compound	symmetry	theory	mn* parallel to the (001) plane [m₀]
CaMg₆NiO₈	P4/mmm, tetragonal	r2SCAN+U	2.1